Calculated properties

Q: What does harmonic transition-state theory on r²SCAN+rVV10//rev-vdW-DF2 give for the reaction CH3CO* → CH3* + CO* on Ru(10-15) (remark: the same calculation in rev-vdW-DF2 missed its lab check on barriers)?
A: The log10(k_f/s⁻¹) at 200 °C is 6.9, the log10(k_f/s⁻¹) at 300 °C is 8.1, the log10(k_f/s⁻¹) at 400 °C is 9.0 and the log10 of the reverse rate constant in s⁻¹ at 300 °C, per site at unit coverages is -0.3.

Task: estimate the harmonic transition-state theory on r²SCAN+rVV10//rev-vdW-DF2 result for the reaction MoCpN* → MoN* + (Cp)* on Mo(110) (remark: the same calculation in rev-vdW-DF2 missed its lab check on barriers).
Answer: log10(k_f/s⁻¹) at 200 °C 3.4, log10(k_f/s⁻¹) at 300 °C 5.0, log10(k_f/s⁻¹) at 400 °C 6.2 and log10 of the reverse rate constant in s⁻¹ at 300 °C, per site at unit coverages 7.8